{"compound": "rock-salt RbH", "space_group": "Fm-3m", "system": "-2% biaxial strain in the (001) plane", "method": "DFT-LDA", "hole conductivity effective mass (directional harmonic mean) [m_e]": 0.722, "strain energy per atom [meV/atom]": 2.662, "mean in-plane stress σ_∥ (positive = tensile) [GPa]": -0.912}
{"compound": "HfO4Ti", "space_group": "Pc, #7", "system": "lattice parameters set to HfZrO4 values", "method": "mBJ", "hole conductivity effective mass (directional harmonic mean) [m_e]": 2.411}
{"compound": "AlGa2InO6", "space_group": "R3, #146", "method": "DFT (PBE)", "remark": "doubtful", "hole conductivity effective mass (directional harmonic mean) [m_e]": 1.516}
{"compound": "InGa3Se3S", "space_group": "P3m1", "system": "+1.2% biaxial strain in the (0001) plane", "method": "PBE+D3(BJ)", "hole conductivity effective mass (directional harmonic mean) [m_e]": 0.188, "strain energy per atom [meV/atom]": 2.289, "mean in-plane stress σ_∥ (positive = tensile) [GPa]": 1.197}
{"compound": "SiPCl", "space_group": "P1", "method": "PBE+D3(BJ)", "remark": "doubtful: it relaxed to a cell whose proportions differ from the given one's by over 8%", "hole conductivity effective mass (directional harmonic mean) [m_e]": 0.359}
{"compound": "Al3BIn2N6", "space_group": "Cm, #8", "system": "lattice parameters set to Ga2Al3BN6 values", "method": "DFT (PBEsol)", "remark": "doubtful", "hole conductivity effective mass (directional harmonic mean) [m_e]": 1.219}
{"compound": "H4K2Na2S3Se", "space_group": "Cm, #8", "system": "+6.75% [100]/[010] shear strain", "method": "LAK", "hole conductivity effective mass (directional harmonic mean) [m_e]": 1.064}
{"compound": "Ba2O6SnZr", "space_group": "P4/mmm, #123", "method": "RPBE", "remark": "doubtful", "hole conductivity effective mass (directional harmonic mean) [m_e]": 1.294}